Simulation summary

reaction MoH$_{2}$F$_{3}$⁺(g, rearranged) → MoHF$_{3}$(g) + H⁺(g) by ωB97M-V//ωB97X-D3(BJ) (remark: not checked against measurements) => 0 K dissociation energy 6.40 eV
3C-SiC [F-43m, #216], Zn dopant on a Si site (ZnSi), minimum-energy configuration at every charge state by r2SCAN meta-GGA (remark: not checked against measurements) => principal value of the isotropic elastic dipole tensor, P, for q = -2 and E$_{F}$ = E$_{VBM}$ (positive = expansive) 7.9 eV
InSb [F-43m, #216], ISF lying in the (111) plane by PBEsol on r²SCAN geometries => electron potential energy discontinuity at the fault, positive if higher on the cation-face side -0.004 eV
Al(CH$_{3}$)$_{2}$F* → Al(CH$_{3}$)$_{2}$* + F* on Mo(110) by rev-vdW-DF2 => transition-state Al–F bond length for the bond being broken 2.96 Å, imaginary frequency of the transition state (magnitude, rigid slab) 54 cm⁻¹, total net Bader charge of the adsorbed species in the TS geometry -0.51 e, ZPE difference between transition state and initial state -0.03 eV
the gas-phase dissociative electron attachment e⁻ + S(OH)(OEt) → S(OH)⁻ + OEt by ωB97M-V//ωB97X-D3(BJ) (remark: not checked against measurements; a structure keeps a stray imaginary mode) => E$_{th}$ (thermochemical, 0 K) 1.15 eV
MoO$_{2}$Cl$_{2}$ on the hydroxylated (111) surface of cubic bixbyite In$_{2}$O$_{3}$, 3.4 bridging OH nm⁻², associative (non-dissociative) adsorption at 0.56 nm⁻² by rev-vdW-DF2//r²SCAN+rVV10 (remark: not checked against measurements; a bond of the surface opens) => energy of adsorption, negative when adsorption is favorable -2.10 eV
monoclinic (P21/c) ZrO2 with Se on 1.56% of the anion sites, supercell of Zr$_{32}$O$_{63}$Se, σ$_{ij}$ = 0 for all components by DFT-LDA (remark: not checked against measurements) => shortest axis of the pseudocubic unit cell 5.094 Å, intermediate-length cell edge in the pseudocubic setting 5.212 Å, longest pseudocubic lattice parameter 5.220 Å
N dangling bond (backed by two Si and one Ga) with added H near the interface of Si3N4 on the polar faces of GaN, interface 1 between GaN (Ga face, (0001)) and amorphous Si$_{3}$N$_{4}$, 1.4 Å into the Si$_{3}$N$_{4}$ by HSE06 hybrid DFT (remark: one site in one model) => net spin moment of the cell at charge 0 0.00 μ_B
bare (-111) surface of monoclinic HfO$_{2}$, ligand transfer O* + CF4 → O-CF3* + F*, which hands F to a top Hf atom (originally bonded to 6 O), cell area 1.31 nm² by RPBE//r²SCAN+rVV10 (remark: not checked against measurements; the ligand ends on another atom) => best-site reaction energy, ΔE$_{r}$, with the separated reactants as the zero of energy -1.38 eV
gas-phase bond cleavage in Si$_{2}$Cl$_{6}$⁻ yielding Si(SiCl$_{3}$)Cl$_{2}$ + Cl⁻ by ωB97M-V//ωB97X-D3(BJ) (remark: not checked against measurements) => 0 K dissociation energy 2.27 eV
Σ = 59 (7-13) symmetric tilt grain boundary about the [11-2] axis in fcc Au by r2SCAN meta-GGA (remark: this method missed its lab check; a lower structure may exist) => specific grain boundary energy 0.437 J/m^2, excess volume per unit area 0.35 Å
Se_Sn point defect in unsupported puckered 2D SnSe by r²SCAN+rVV10 (remark: the same atoms are lower as another defect; such values missed their lab check) => ε(0/+2) − E$_{v}$ -0.17 eV, E$_{c}$ − ε(0/+2) 1.56 eV, vacuum-referenced (+2/0) charge transition level -4.82 eV
polar orthorhombic (Pca21) ZrO2 with Yb on 6.25% of the cation sites and compensating vacancies on 1.56% of the O sites, stress-free, one quasi-random Zr30Yb2O63 cell, single domain, axis 1 the long one and 3 along the polarization as counted from fluorite by r2SCAN meta-GGA (remark: not checked against measurements) => elastic stiffness constant C$_{11}$ 341 GPa, elastic stiffness constant C$_{22}$ 376 GPa, elastic stiffness constant C$_{33}$ 376 GPa, elastic stiffness constant C$_{23}$ 126 GPa, elastic stiffness constant C$_{13}$ 105 GPa, elastic stiffness constant C$_{12}$ 136 GPa
gas-phase dissociative ionization e⁻ + AlCl2(NEtMe) → AlCl(NEtMe) + Cl⁺ + 2 e⁻ by B2GP-PLYP-D3(BJ)//ωB97X-D3(BJ) (remark: not checked against measurements) => E$_{th}$ (thermochemical, 0 K) 17.94 eV
SiFI$_{2}$* -> SiFI* + I* on δ-Ni$_{2}$Si(100) with Ni termination, in the b < a < c setting by rev-vdW-DF2 (remark: not checked against measurements; an adsorbate has partly split) => surface reaction energy ΔE, each adsorbate in its own cell -0.64 eV
the aqueous cleavage of the Si-Si bond of Si(OH)3-SiH3 (a cluster model of silicon) by HF, 4 further explicit waters, etchant at 1 mol/L, associative path by r²SCAN-D4/SMD//B3LYP-D4 (remark: this method missed its lab check) => ΔG$_{PC}$ relative to isolated reactants (T = 25 °C) -111.5 kJ mol⁻¹
atomic O adsorbed on GaN(10-10), with one F on each top Ga and one H on each top N, coverage 1.01 per nm² by r²SCAN+rVV10 (remark: a bond of the surface opens) => substrate deformation energy E$_{def}$,sub 2.14 eV, interaction energy of the strained adsorbate and surface in the distortion/interaction analysis -4.34 eV, E$_{c}$^nl contribution to E$_{ads}$ -0.10 eV, adsorption-induced change in zero-point energy 0.09 eV, highest-frequency harmonic mode of the adsorbate 1053 cm⁻¹
surface step SiO(ads) → O(ads) + Si(ads) on NiSi$_{2}$(111) with Si termination by RPBE//rev-vdW-DF2 => activation barrier relative to the adsorbed reactant 1.56 eV, transition-state energy relative to the gas-phase reactant -0.56 eV
amorphous SiOCN with 11% H (modelled as Si40O40N18C10H14), reaction Si-O + H2 → Si-H + H-O of one molecule with one Si-O bond, at one 1.63 Å bond picked as typical, with the attacked Si bonded to 3 O and 1 C, and the leaving O to 2 Si at an angle of 160° to the bond by r²SCAN on r²SCAN+rVV10 geometries (remark: the same calculation in r2SCAN+rVV10 missed its lab check on reaction energies; the glass is a bond-switching model) => net reaction energy E$_{rxn}$ (reference: molecule in vacuum and empty glass matrix, negative values favorable) 2.29 eV
displacement of one H$_{2}$O from [Mg(H$_{2}$O)$_{6}$]²⁺(aq) by C$_{2}$H$_{3}$O$_{2}$⁻(aq) to form [Mg(C$_{2}$H$_{3}$O$_{2}$)(H$_{2}$O)$_{5}$]⁺(aq), ligand, in any protonation state: acetate by ωB97M-V/C-PCM//B3LYP-D4 with no outer waters (remark: the same calculation in ωB97M-V/SMD missed its lab check) => binding constant expressed as log10 K at 25 °C 11.1
splitting of chemisorbed C$_{2}$H$_{6}$ into adsorbed C$_{2}$H$_{5}$ and a hydrogen adatom on Si-terminated WSi$_{2}$(112) with the tetragonal structure by rev-vdW-DF2 => transition-state C–H bond length for the bond being broken 1.44 Å, imaginary frequency of the transition state (magnitude, rigid slab) 1225 cm⁻¹, total net Bader charge of the adsorbed species in the TS geometry -0.36 e, ZPE difference between transition state and initial state -0.15 eV
bare amorphous InGaZnO4, surface Zn atom (bonded to 3 O, and to O of the adsorbate; 1.6 Å below the adsorbate-free surface's top heavy atom) beside intact adsorbed iPrOH, coverage 0.86 per nm² by r²SCAN ΔSCF on r²SCAN+rVV10 geometries (remark: its lab check passed, but had no case like this; one small patch, and a learned potential made the glass; its calibration, in a metal, may not carry over) => zinc 2p3/2 ionisation energy referred to the adsorbate-free surface's vacuum level after calibration against a single measured line 1027.46 eV
restructured a-Al$_{2}$O$_{3}$ with F after adsorption of 5.4 HF molecules per nm², cell area 1.11 nm² by r²SCAN+rVV10 (remark: a rebuilt layer, which a real surface needn't reach; one patch of a glass that a learned potential made) => mean net Bader charge before modification, lifted surface O atoms bonded to 2 added H atoms -1.69 e, average Bader charge after modification on lifted surface O bonded to 2 added H -1.22 e
Ba-substituted perovskite SrTiO$_{3}$ (1 Ba on Sr sites per 4 formula units), (110)-oriented film under +2% biaxial strain, space group Pm, pseudocubic axes with a ≤ b by PBEsol on r²SCAN+rVV10 geometries (remark: this method missed its lab check; for one orientation of the dopants) => high-frequency dielectric constant along a 5.97, ε$_{∞}$ (E ∥ b) 5.97, clamped-ion dielectric constant in the c direction 5.67